monoclinic C7H7NO2S (space group P21/c) / r²SCAN+rVV10 shifted to the HSE06 gap / theoretical maximum power conversion efficiency of a 0.5 μm thick solar cell from direct absorption: 5.6 %
triclinic C18H10F8 (space group P-1) / r²SCAN+rVV10 shifted to the HSE06 gap / theoretical maximum power conversion efficiency of a 0.5 μm thick solar cell from direct absorption: 5.4 %